compound & space group & system & theory & remark & result \\
\hline
InGaZnO4 (amorphous, 6.9 surface OH per nm²) & - & C atom (in C5HF6O2; bonded to O and 2 C; one of 2 alike) of reacted hexafluoroacetylacetone (enol) (split into C5HF6O2 (on Ga) and H (on O)), 0.86 nm⁻² coverage & HSE06 ΔSCF on r2SCAN+rVV10 geometries & not checked against measurements; one small patch, and a learned potential made the glass; the surface is metastable, as it has a lower form; other products may be lower; less sure, as electrons probably drifted into a level that the hole pulls down & core-level C 1s binding-energy shift (relative to C bonded to O and 2 C in gaseous Hhfac, a mean over 2 such atoms) -1.76 eV \\
bare Mo(110) & - & C atom (in C4H11NSi; bonded to 2 H and C, and to 3 Mo of the surface) of reacted SiH3(NEt2) (split into C4H11NSi (on Mo) and 2 × H (on Mo)), coverage 0.89 per nm² & r2SCAN ΔSCF on r2SCAN+rVV10 geometries & not checked against measurements; other products may be lower & core-level C 1s binding-energy shift (relative to C bonded to 3 H and C in gaseous SiH3(NEt2), after adding the adsorbate-free surface's work function) -1.36 eV; initial-state part of the C 1s shift (relative to C bonded to 3 H and C in gaseous SiH3(NEt2), after adding the adsorbate-free surface's work function) 2.21 eV; final-state (screening) part of the C 1s shift (relative to C bonded to 3 H and C in gaseous SiH3(NEt2), after adding the adsorbate-free surface's work function) -3.57 eV \\
bare GaAs(110) & - & C atom (bonded to 2 H, C and Ga; C-C 1.53 Å, C-Ga 1.99 Å; one of 2 alike) of intact adsorbed GaEt3, coverage 0.74 per nm² & r2SCAN ΔSCF on r2SCAN+rVV10 geometries & not checked against measurements; at best metastable, as a reacted form is lower & core-level C 1s binding-energy shift (relative to C bonded to 2 H, C and Ga in gaseous GaEt3) -1.24 eV; initial-state part of the C 1s shift (relative to C bonded to 2 H, C and Ga in gaseous GaEt3) 0.27 eV; final-state (screening) part of the C 1s shift (relative to C bonded to 2 H, C and Ga in gaseous GaEt3) -1.51 eV \\
0.25 ML O(hcp)/Ru(0001)-(2×2) & - & C atom (bonded to H and 2 C; one of 5 alike) of intact adsorbed (benzene)(1,3-cyclohexadiene)ruthenium, 0.99 nm⁻² coverage & r2SCAN ΔSCF on r2SCAN+rVV10 geometries & not checked against measurements; partly dissociated, with a bond stretched by over 18%; at best metastable, as a reacted form is lower & core-level C 1s binding-energy shift (relative to C bonded to H, 2 C and Ru in gaseous Ru(C6H6)(chd), a mean over 6 such atoms, after adding the adsorbate-free surface's work function) -1.10 eV; initial-state part of the C 1s shift (relative to C bonded to H, 2 C and Ru in gaseous Ru(C6H6)(chd), a mean over 6 such atoms, after adding the adsorbate-free surface's work function) 0.73 eV; final-state (screening) part of the C 1s shift (relative to C bonded to H, 2 C and Ru in gaseous Ru(C6H6)(chd), a mean over 6 such atoms, after adding the adsorbate-free surface's work function) -1.83 eV \\
4H-SiC & P63mc & Se on C's site, 4H polytype, charge +2, on the C site with 4 Si at 1.89 Å, atom: C with 4 Si at 1.84 to 1.90 Å, 3.2 Å from the defect & r2SCAN ΔSCF & such values missed their lab check & core-level C 1s binding-energy shift (relative to the same site in the perfect crystal) 0.91 eV; core-level C 1s binding-energy shift (relative to the mean over C's sites in the perfect crystal) 0.89 eV; initial-state part of the C 1s shift (relative to the same site in the perfect crystal) 0.94 eV; final-state (screening) part of the C 1s shift (relative to the same site in the perfect crystal) -0.03 eV \\
Ta2O5 (amorphous, 4.7 surface OH per nm²) & - & C atom (in C2H3O2; bonded to 3 H and C) of reacted acetic acid (split into C2H3O2 (on Ta) and H (on O)), 0.79 nm⁻² coverage & PBEsol ΔSCF on r2SCAN+rVV10 geometries & not checked against measurements; one small patch, and a learned potential made the glass; the surface is metastable, as it has a lower form; other products may be lower & core-level C 1s binding-energy shift (relative to C bonded to 3 H and C in gaseous AcOH) -2.08 eV \\
OH-terminated m-ZrO2(-111) (4.5 bridging OH nm⁻²) & - & C atom (bonded to 2 H and 2 C; one of 2 alike) of intact adsorbed BuSH, 0.75 nm⁻² coverage & HSE06 ΔSCF on r2SCAN+rVV10 geometries & not checked against measurements; at best metastable, as a reacted form is lower; a bond of the surface opens & core-level C 1s binding-energy shift (relative to C bonded to 2 H and 2 C in gaseous BuSH, the lower in binding energy of 2 such) -1.01 eV \\
α-cristobalite SiO2(101) with 4.9 Q³ silanols/nm² & - & C atom (in C2H4Ga; bonded to 2 H, C and Ga; one of 2 alike) of the adsorbed product of the step O-GaEt2* → O-Ga(CH2CH2)* + C2H6 (earlier: GaEt3 binds at O-H and loses Et as C2H6), 0.61 nm⁻² coverage & r2SCAN ΔSCF on r2SCAN+rVV10 geometries & not checked against measurements; the product may have lower forms & core-level C 1s binding-energy shift (relative to C bonded to 2 H, C and Ga in gaseous GaEt3) -0.54 eV; initial-state part of the C 1s shift (relative to C bonded to 2 H, C and Ga in gaseous GaEt3) 0.32 eV; final-state (screening) part of the C 1s shift (relative to C bonded to 2 H, C and Ga in gaseous GaEt3) -0.86 eV \\
(010)-oriented β-Ga2O3 with a hydroxylated surface (terminal OH: 5.8 × 10¹⁴ cm⁻², bridging OH: 5.8 × 10¹⁴ cm⁻²) & - & C atom (in C2H5O; bonded to 3 H and C) of the adsorbed product of the step OH* + EtOH → OEt* + H2O, 0.73 nm⁻² coverage & PBEsol ΔSCF on r2SCAN+rVV10 geometries & not checked against measurements; the product may have lower forms & core-level C 1s binding-energy shift (relative to C bonded to 3 H and C in gaseous EtOH) -1.17 eV \\
(0001) surface of β-Si3N4 with NH2 and NH coverages of 6.0 and 6.0 nm⁻² & - & C atom (in C4H13N2Si; bonded to 3 H and C; one of 2 alike) of the adsorbed product of the step N-SiH2(NEt2)* + NH2 → N-SiH(NH2)(NEt2)* + H (earlier: SiH2(NEt2)2 binds at N-H and loses NEt2 as HNEt2), 0.67 nm⁻² coverage & r2SCAN ΔSCF on r2SCAN+rVV10 geometries & not checked against measurements; the product may have lower forms & core-level C 1s binding-energy shift (relative to C bonded to 3 H and C in gaseous SiH2(NEt2)2) -0.96 eV; initial-state part of the C 1s shift (relative to C bonded to 3 H and C in gaseous SiH2(NEt2)2) -0.28 eV; final-state (screening) part of the C 1s shift (relative to C bonded to 3 H and C in gaseous SiH2(NEt2)2) -0.68 eV \\
Si0.5Ge0.5(100), with OH on each dimer's Si and H on its Ge, on alternate sides of the row & - & C atom (in C2H5; bonded to 2 H and C, and to Si of the surface) of reacted AlEt3 (split into C4H11AlO (with OH from the slab, with no bond to the surface) and C2H5 (on Si)), coverage 0.82 per nm² & PBEsol ΔSCF on r2SCAN+rVV10 geometries & not checked against measurements; one random arrangement of the alloy; other products may be lower & core-level C 1s binding-energy shift (relative to C bonded to 2 H, C and Al in gaseous AlEt3) -0.69 eV \\
hydrogen-passivated Si(111) surface with one H per outermost Si atom & - & C atom (in C2H2F3O2; bonded to 3 F and C) of reacted CF3COOH (turned into C2H2F3O2 (with H from the slab, on Si)), 0.87 nm⁻² coverage & HSE06 ΔSCF on r2SCAN+rVV10 geometries & not checked against measurements; other products may be lower & core-level C 1s binding-energy shift (relative to C bonded to 3 F and C in gaseous CF3COOH) -2.14 eV \\
pristine monoclinic HfO2(-111) & - & C atom (bonded to 3 H and C; one of 2 alike) of intact adsorbed Ru(EtCp)2, 0.76 nm⁻² coverage & PBEsol ΔSCF on r2SCAN+rVV10 geometries & not checked against measurements & core-level C 1s binding-energy shift (relative to C bonded to 3 H and C in gaseous Ru(EtCp)2) -0.01 eV \\
non-crystalline Al2O3 carrying 7.2 fluorine atoms per nm² of surface & - & C atom (bonded to H, 2 C and Mg; C-C 1.42 Å, C-Mg 2.36 Å; one of 5 alike) of intact adsorbed MgCp2, 0.90 nm⁻² coverage & PBEsol ΔSCF on r2SCAN+rVV10 geometries & not checked against measurements; one small patch, and a learned potential made the glass; the surface is metastable, as it has a lower form; partly dissociated, with a bond stretched by over 18%; a bond of the surface opens & core-level C 1s binding-energy shift (relative to C bonded to H, 2 C and Mg in gaseous MgCp2) 0.16 eV \\
SiO2/4H-SiC structure with polar interfaces & - & C atom (bonded to 3 Si at 1.79 Å; 2.2 Å from the defect's centre; 3.9 Å into the 4H-SiC from the interface at the Si face (0001) of 4H-SiC) at a Si vacancy with added 2 H (charge -2; 3.4 Å into the 4H-SiC from the interface at the Si face (0001) of 4H-SiC) in a stack & HSE06 ΔSCF & atoms' shifts narrowly missed their lab check; one small model of the interface & core-level C 1s binding-energy shift (relative to the same atom without the defect) -2.61 eV \\
clean (10-10) surface of AlN & - & C atom (bonded to 2 H, N and C; C-N 1.45 Å, C-C 1.53 Å; one of 3 alike) of intact adsorbed Hf(NEtMe)4, 0.59 nm⁻² coverage & HSE06 ΔSCF on r2SCAN+rVV10 geometries & not checked against measurements; partly dissociated, with a bond stretched by over 18%; at best metastable, as a reacted form is lower & core-level C 1s binding-energy shift (relative to C bonded to 2 H, N and C in gaseous Hf(NEtMe)4) 0.15 eV \\
gaseous butanol (BuOH) & - & C atom (bonded to 2 H and 2 C; C-C 1.51 to 1.52 Å), isolated molecule & CCSD(T) with a fixed core hole on r2SCAN+rVV10 geometries & - & core-level C 1s binding-energy shift (relative to C bonded to 4 H in gaseous CH4) -0.37 eV \\
bare (111)-oriented platinum surface & - & C atom (in C5MoO5; bonded to O and Mo) of reacted Mo(CO)6 (split into C5MoO5 (on Pt) and CO (on Pt)), 0.94 nm⁻² coverage & PBEsol ΔSCF on r2SCAN+rVV10 geometries & not checked against measurements; other products may be lower; a charge-transfer final state, so the main line may lie higher & core-level C 1s binding-energy shift (relative to C bonded to O and Mo in gaseous hexacarbonylmolybdenum, after adding the adsorbate-free surface's work function) -1.72 eV \\
clean Ge(100)-p(2×2) surface with asymmetric dimers & - & C atom (bonded to H and 2 C, and to Ge of the surface) of intact adsorbed pyrrole, 0.78 nm⁻² coverage & PBEsol ΔSCF on r2SCAN+rVV10 geometries & not checked against measurements & core-level C 1s binding-energy shift (relative to C bonded to H and 2 C in gaseous pyrrole) -0.16 eV \\
TiN(111), with a full layer of NH in the places of the next N & - & C atom (in C6H18N3Zr; bonded to 3 H and N; one of 6 alike) of the adsorbed product of the step N-H* + Zr(NMe2)4 → N-Zr(NMe2)3* + HNMe2, coverage 1.08 per nm² & PBEsol ΔSCF on r2SCAN+rVV10 geometries & not checked against measurements; an idealized termination; the product may have lower forms; the hole is probably overscreened in this small cell & core-level C 1s binding-energy shift (relative to C bonded to 3 H and N in gaseous Zr(NMe2)4, a mean over 8 such atoms, after adding the adsorbate-free surface's work function) -2.28 eV \\
bare (111)-oriented rhodium surface & - & C atom (bonded to H and 2 C, and to Rh of the surface; one of 3 alike) of intact adsorbed Pt(MeCp)Me3, 1.01 nm⁻² coverage & r2SCAN ΔSCF on r2SCAN+rVV10 geometries & not checked against measurements; partly dissociated, with a bond stretched by over 18% & core-level C 1s binding-energy shift (relative to C bonded to H, 2 C and Pt in gaseous Pt(MeCp)Me3, a mean over 3 such atoms, after adding the adsorbate-free surface's work function) -1.28 eV; initial-state part of the C 1s shift (relative to C bonded to H, 2 C and Pt in gaseous Pt(MeCp)Me3, a mean over 3 such atoms, after adding the adsorbate-free surface's work function) 1.16 eV; final-state (screening) part of the C 1s shift (relative to C bonded to H, 2 C and Pt in gaseous Pt(MeCp)Me3, a mean over 3 such atoms, after adding the adsorbate-free surface's work function) -2.44 eV \\
bare (0001)-oriented cobalt surface & - & C atom (in CH3; bonded to 3 H, and to 3 Co of the surface) of the adsorbed product of the step GaMe3 → GaMe2* + Me*, 1.19 nm⁻² coverage & r2SCAN ΔSCF on r2SCAN+rVV10 geometries & not checked against measurements; the product may have lower forms & core-level C 1s binding-energy shift (relative to C bonded to 3 H and Ga in gaseous GaMe3, after adding the adsorbate-free surface's work function) -0.79 eV; initial-state part of the C 1s shift (relative to C bonded to 3 H and Ga in gaseous GaMe3, after adding the adsorbate-free surface's work function) 2.24 eV; final-state (screening) part of the C 1s shift (relative to C bonded to 3 H and Ga in gaseous GaMe3, after adding the adsorbate-free surface's work function) -3.03 eV \\
hydroxylated (0001) slab of wurtzite ZnO (bridging OH: 5.6 nm⁻²) & - & C atom (in C2H5O; bonded to 3 H and C) of the adsorbed product of the step OH* + EtOH → OEt* + H2O, 0.92 nm⁻² coverage & r2SCAN ΔSCF on r2SCAN+rVV10 geometries & not checked against measurements; the slab has an unscreened polarization field; the product may have lower forms & core-level C 1s binding-energy shift (relative to C bonded to 3 H and C in gaseous EtOH) -1.90 eV; initial-state part of the C 1s shift (relative to C bonded to 3 H and C in gaseous EtOH) -0.43 eV; final-state (screening) part of the C 1s shift (relative to C bonded to 3 H and C in gaseous EtOH) -1.47 eV \\
bare (110)-oriented tungsten surface & - & C atom (bonded to 3 H and Si; one of 3 alike) of intact adsorbed SiMe3(NEt2), 0.88 nm⁻² coverage & r2SCAN ΔSCF on r2SCAN+rVV10 geometries & not checked against measurements & core-level C 1s binding-energy shift (relative to C bonded to 3 H and Si in gaseous SiMe3(NEt2), after adding the adsorbate-free surface's work function) -0.50 eV; initial-state part of the C 1s shift (relative to C bonded to 3 H and Si in gaseous SiMe3(NEt2), after adding the adsorbate-free surface's work function) 1.80 eV; final-state (screening) part of the C 1s shift (relative to C bonded to 3 H and Si in gaseous SiMe3(NEt2), after adding the adsorbate-free surface's work function) -2.30 eV \\
bare (111)-oriented iridium surface & - & C atom (bonded to O and 2 C, and to Ir of the surface; C-O 1.40 Å, C-C 1.44 to 1.50 Å, C-surface Ir 2.19 Å) of intact adsorbed Ir(acac)3, 0.63 nm⁻² coverage & r2SCAN ΔSCF on r2SCAN+rVV10 geometries & not checked against measurements & core-level C 1s binding-energy shift (relative to C bonded to O and 2 C in gaseous Ir(acac)3, after adding the adsorbate-free surface's work function) -0.23 eV; initial-state part of the C 1s shift (relative to C bonded to O and 2 C in gaseous Ir(acac)3, after adding the adsorbate-free surface's work function) 2.03 eV; final-state (screening) part of the C 1s shift (relative to C bonded to O and 2 C in gaseous Ir(acac)3, after adding the adsorbate-free surface's work function) -2.26 eV \\
bare Cu(111) & - & C atom (bonded to H, 2 C and Ir; one of 5 alike) of intact adsorbed (1,3-cyclohexadiene)(methylcyclopentadienyl)iridium, coverage 0.67 per nm² & r2SCAN ΔSCF on r2SCAN+rVV10 geometries & not checked against measurements; partly dissociated, with a bond stretched by over 18% & core-level C 1s binding-energy shift (relative to C bonded to H, 2 C and Ir in gaseous Ir(MeCp)(chd), a mean over 5 such atoms, after adding the adsorbate-free surface's work function) -0.79 eV; initial-state part of the C 1s shift (relative to C bonded to H, 2 C and Ir in gaseous Ir(MeCp)(chd), a mean over 5 such atoms, after adding the adsorbate-free surface's work function) 1.52 eV; final-state (screening) part of the C 1s shift (relative to C bonded to H, 2 C and Ir in gaseous Ir(MeCp)(chd), a mean over 5 such atoms, after adding the adsorbate-free surface's work function) -2.31 eV \\
distorted, bare (100) slab of cubic TaN & - & C atom (bonded to 2 H, C and Ga, and to Ta of the surface) of intact adsorbed GaEt3, 0.65 nm⁻² coverage & r2SCAN ΔSCF on r2SCAN+rVV10 geometries & not checked against measurements; the thin slab distorts; the surface is metastable, as it has a lower form; the slab is probably too thin, so it may be 0.4 eV off & core-level C 1s binding-energy shift (relative to C bonded to 2 H, C and Ga in gaseous GaEt3, after adding the adsorbate-free surface's work function) -1.61 eV; initial-state part of the C 1s shift (relative to C bonded to 2 H, C and Ga in gaseous GaEt3, after adding the adsorbate-free surface's work function) 0.54 eV; final-state (screening) part of the C 1s shift (relative to C bonded to 2 H, C and Ga in gaseous GaEt3, after adding the adsorbate-free surface's work function) -2.15 eV \\
bare, unpassivated (001) surface of the C54 polymorph of TiSi2 & - & C atom (bonded to 2 F and 2 C; one of 4 alike) of intact adsorbed octafluorocyclobutane, 0.64 nm⁻² coverage & PBEsol ΔSCF on r2SCAN+rVV10 geometries & not checked against measurements; the thin slab distorts; the surface is metastable, as it has a lower form; at best metastable, as a reacted form is lower & core-level C 1s binding-energy shift (relative to C bonded to 2 F and 2 C in gaseous C4F8, after adding the adsorbate-free surface's work function) -2.58 eV \\
bare Pd(111) & - & C atom (bonded to 2 H, C and S) of intact adsorbed EtSH, coverage 0.95 per nm² & PBEsol ΔSCF on r2SCAN+rVV10 geometries & not checked against measurements & core-level C 1s binding-energy shift (relative to C bonded to 2 H, C and S in gaseous EtSH, after adding the adsorbate-free surface's work function) -1.27 eV \\